Calculated properties

Crystal, Symmetry, Method, Y 4d partial density of states at the Fermi level per eV per Y atom, Ag 4d partial density of states at the Fermi level per eV per Ag atom, Sn 5s partial density of states at the Fermi level per eV per Sn atom, Sn 5p partial density of states at the Fermi level per eV per Sn atom
intermetallic Y2Ag3Sn, Fmmm, DFT-r2SCAN, 0.93, 0.051, 0.021, 0.51